DFT results

| Crystal | Symmetry | System | Method | Remark | Result |
|---|---|---|---|---|---|
| Pt4Ti3Si4 | C2/m, monoclinic | neutral titanium vacancy (VTi) (14-fold site), 33-site supercell | r²SCAN+SOC | - | density of states within about 0.4 eV of the Fermi level 0.421 states/eV per atom |
| AlTi3C | Cmcm, orthorhombic | nitrogen atom occupying a carbon lattice site (NC), 1-in-6 replacement | DFT (PBEsol) | - | substitution energy -2.26 eV |
| TaSiGe | P3_112, trigonal | - | AM05 | doubtful: it includes the strain energy of another functional's geometry | energy of mixing from TaSi2 and TaGe2 in the P6422 structure 23.60 meV/atom |
| Pt3Fe | P6_3/mmc, hexagonal | neutral hydrogen interstitial (H_{i}), 24-site supercell | r²SCAN+rVV10 | - | density of states within about 0.4 eV of the Fermi level 0.709 states/eV per atom; spin polarisation near the Fermi level -28.31 %; net spin moment of the cell 29.67 μB; largest spin moment on one atom 3.581 μB |
| Al2Ru3W | - | (110) slab, slab thickness ca. 8 Å, Miller indices {110} in the underlying cubic lattice, Ni substitution at the outermost Al positions | DFT (PBEsol) | - | mean distance to the nearest neighbour 2.500 Å; height between the outermost atoms 6.415 Å; distance from a replaced site to the nearest atom of the rest of the film 2.467 Å |
| (110) Mn5VNb4 surface | P4/mmm, tetragonal | 8.5-Å-thick slab | DFT (r2SCAN) | doubtful | work function 4.43 eV |
| (010) Ti2HfGeO8 surface | Immm, orthorhombic | 9.7-Å-thick slab | DFT (PBEsol) | - | ionization energy 7.30 eV |
| (100) Ga3CuEu surface | I4mm, tetragonal | 8.4-Å-thick slab | DFT (PBEsol) | not the ground state | magnetic moment 1.42 μB per atom |